Task: estimate the r2SCAN result for ZrTi7N8 (space group Fm-3m).
Answer: average volume of zirconium atoms by Bader partitioning 10.3 Å3, average volume of titanium atoms by Bader partitioning 7.9 Å3 and average volume of nitrogen atoms by Bader partitioning 11.5 Å3

Q: What does r2SCAN give for trigonal ScInIrO6 (space group P-31c, #163)?
A: The average volume of scandium atoms by Bader partitioning is 8.2 Å3, the average volume of indium atoms by Bader partitioning is 11.9 Å3, the average volume of iridium atoms by Bader partitioning is 10.6 Å3 and the average volume of oxygen atoms by Bader partitioning is 12.7 Å3.

Task: estimate the r2SCAN result for orthorhombic Sc6Fe2In (space group Immm, #71).
Answer: average volume of scandium atoms by Bader partitioning 15.3 Å3, average volume of iron atoms by Bader partitioning 28.2 Å3 and average volume of indium atoms by Bader partitioning 40.9 Å3

Q: What does r2SCAN give for hexagonal Sc6CoTe2 (space group P-62m, #189)?
A: The average volume of scandium atoms by Bader partitioning is 14.4 Å3, the average volume of cobalt atoms by Bader partitioning is 34.7 Å3 and the average volume of tellurium atoms by Bader partitioning is 37.2 Å3.

Task: estimate the r2SCAN+rVV10 result for monoclinic C9H19ClN2O2S2Si (space group Pc, #7).
Answer: average volume of chlorine atoms by Bader partitioning 34.3 Å3

Task: estimate the r2SCAN+rVV10 result for monoclinic KBaNbSe4 (space group P21/m, #11).
Answer: average volume of potassium atoms by Bader partitioning 22.6 Å3, average volume of barium atoms by Bader partitioning 27.8 Å3, average volume of niobium atoms by Bader partitioning 15.6 Å3 and average volume of selenium atoms by Bader partitioning 40.3 Å3

Q: What does r2SCAN give for rhombohedral Mg4Pt2Au (space group R-3m, #166)?
A: The average volume of magnesium atoms by Bader partitioning is 6.1 Å3, the average volume of platinum atoms by Bader partitioning is 37.5 Å3 and the average volume of gold atoms by Bader partitioning is 25.6 Å3.

Task: estimate the r2SCAN+rVV10 result for tetragonal C12H16AgBF4N4O2 (space group P-4, #81).
Answer: average volume of silver atoms by Bader partitioning 20.5 Å3, average volume of boron atoms by Bader partitioning 1.0 Å3, average volume of carbon atoms by Bader partitioning 8.4 Å3, average volume of oxygen atoms by Bader partitioning 15.3 Å3, average volume of nitrogen atoms by Bader partitioning 19.7 Å3 and average volume of hydrogen atoms by Bader partitioning 6.2 Å3

Task: estimate the r2SCAN+rVV10 result for orthorhombic Ba2MnP2 (space group Ibam, #72).
Answer: average volume of barium atoms by Bader partitioning 28.9 Å3, average volume of manganese atoms by Bader partitioning 13.1 Å3 and average volume of phosphorus atoms by Bader partitioning 35.3 Å3

Q: What does r2SCAN give for orthorhombic SrPd2P (space group Pnma, #62)?
A: The average volume of strontium atoms by Bader partitioning is 17.0 Å3, the average volume of palladium atoms by Bader partitioning is 19.9 Å3 and the average volume of phosphorus atoms by Bader partitioning is 18.3 Å3.

Task: estimate the r2SCAN result for rhombohedral Li4CuH5 (space group R-3m, #166).
Answer: average volume of lithium atoms by Bader partitioning 3.3 Å3, average volume of copper atoms by Bader partitioning 12.4 Å3 and average volume of hydrogen atoms by Bader partitioning 10.3 Å3

Q: What does r2SCAN+rVV10 give for tetragonal Cs2PbCl2F2 (space group I4/mmm, #139)?
A: The average volume of cesium atoms by Bader partitioning is 36.4 Å3, the average volume of lead atoms by Bader partitioning is 21.6 Å3, the average volume of chlorine atoms by Bader partitioning is 36.2 Å3 and the average volume of fluorine atoms by Bader partitioning is 16.7 Å3.

Q: What does r2SCAN give for tetragonal Ta3FeRu2 (space group P4/mmm, #123)?
A: The average volume of tantalum atoms by Bader partitioning is 14.0 Å3, the average volume of iron atoms by Bader partitioning is 13.6 Å3 and the average volume of ruthenium atoms by Bader partitioning is 18.2 Å3.

Q: What does r2SCAN+rVV10 give for monoclinic Ni3PdTe8 (space group C2/m, #12)?
A: The average volume of nickel atoms by Bader partitioning is 12.3 Å3, the average volume of palladium atoms by Bader partitioning is 17.4 Å3 and the average volume of tellurium atoms by Bader partitioning is 29.8 Å3.

Q: What does r2SCAN+rVV10 give for orthorhombic Ag3NbF8 (space group C222, #21)?
A: The average volume of silver atoms by Bader partitioning is 22.6 Å3, the average volume of niobium atoms by Bader partitioning is 8.6 Å3 and the average volume of fluorine atoms by Bader partitioning is 15.9 Å3.

Task: estimate the r2SCAN result for orthorhombic LuNiGe3 (space group Cmmm, #65).
Answer: average volume of lutetium atoms by Bader partitioning 15.0 Å3, average volume of nickel atoms by Bader partitioning 14.0 Å3 and average volume of germanium atoms by Bader partitioning 19.2 Å3

Task: estimate the r2SCAN+U result for triclinic Li8FeO6 (space group P-1, #2).
Answer: average volume of lithium atoms by Bader partitioning 2.8 Å3, average volume of iron atoms by Bader partitioning 7.3 Å3 and average volume of oxygen atoms by Bader partitioning 15.4 Å3

Task: estimate the r2SCAN result for tetragonal Sr2Ir3AgSb4 (space group P-4m2, #115).
Answer: average volume of strontium atoms by Bader partitioning 18.9 Å3, average volume of iridium atoms by Bader partitioning 25.9 Å3, average volume of silver atoms by Bader partitioning 20.5 Å3 and average volume of antimony atoms by Bader partitioning 23.4 Å3

Task: estimate the r2SCAN result for tetragonal Mo2Pt (space group I41/amd, #141).
Answer: average volume of molybdenum atoms by Bader partitioning 13.9 Å3 and average volume of platinum atoms by Bader partitioning 18.1 Å3

Task: estimate the r2SCAN result for hexagonal CaPd2Zn3 (space group P6/mmm, #191).
Answer: average volume of calcium atoms by Bader partitioning 14.0 Å3, average volume of palladium atoms by Bader partitioning 20.5 Å3 and average volume of zinc atoms by Bader partitioning 16.2 Å3

Task: estimate the r2SCAN result for monoclinic Hf2ZrNiPd3As4 (space group Pm, #6).
Answer: average volume of hafnium atoms by Bader partitioning 13.7 Å3, average volume of zirconium atoms by Bader partitioning 13.9 Å3, average volume of nickel atoms by Bader partitioning 13.5 Å3, average volume of palladium atoms by Bader partitioning 18.3 Å3 and average volume of arsenic atoms by Bader partitioning 20.9 Å3

Q: What does r2SCAN give for rhombohedral Pt2Cu2Ge (space group R-3m, #166)?
A: The average volume of platinum atoms by Bader partitioning is 17.8 Å3, the average volume of copper atoms by Bader partitioning is 10.8 Å3 and the average volume of germanium atoms by Bader partitioning is 11.6 Å3.

Q: What does r2SCAN give for Sr3CaIr8 (space group R3m)?
A: The average volume of strontium atoms by Bader partitioning is 15.7 Å3, the average volume of calcium atoms by Bader partitioning is 12.3 Å3 and the average volume of iridium atoms by Bader partitioning is 20.7 Å3.

Task: estimate the r2SCAN result for orthorhombic Ce2Pt7Si4 (space group Pnma, #62).
Answer: average volume of cerium atoms by Bader partitioning 18.9 Å3, average volume of platinum atoms by Bader partitioning 20.7 Å3 and average volume of silicon atoms by Bader partitioning 10.4 Å3